{"formula": "Sr3Y3N5", "sg": "Cm", "xc": "DFT (PBEsol)", "formation energy [eV/atom]": -1.20}